With rev-vdW-DF2, we obtain for Al(2,4-pentanedionato)(CH₃) adsorbed on the (111) face of Rh (acac: acetylacetonate) (remark: this method missed its lab check) a formation energy (against Al(s), CH4(g), H2O(g) and H2(g)) of 1.76 eV.